Simulation summary

trigonal Sn2Sb2Te5 in P-3m1, No. 164 by derived from HSE06, and from the study of doping limits (r²SCAN+rVV10, against HSE06's band edges) => width of the Fermi-level window between the doping limits 0.22 eV
triclinic Sn15TiH64 in P1, No. 1 by rev-vdW-DF2 => D_calc 2.52 g/cm³, energy above the lowest-energy combination of other phases 288 meV per atom
monoclinic MoSc3N4 in C2/m, No. 12 by r²SCAN => ΔE_f -1.8 eV per atom
monoclinic CrIn2Te4 in C2/m, No. 12 by HSE06+D3 => theoretical bandgap energy 0.0 eV
tetragonal BeZnGe2N4 in I-4, No. 82, (110)-oriented surface by HSE06, as a correction to r²SCAN+rVV10 (remark: from the mean of two faces 0.6 eV apart) => HSE06 ionization potential of the most stable surface 6.79 eV, E_vac − E_C (HSE06) 2.93 eV
monoclinic Ca5Si2N6 in C2/m, No. 12 by HSE06 => theoretical minimum direct band gap 3.76 eV
tetragonal InCu2BSe4 in I-4, No. 82 by PBEsol => V/N 20 Å³ per atom
MoPt2 in Immm by r²SCAN => ΔE_f -0.4 eV per atom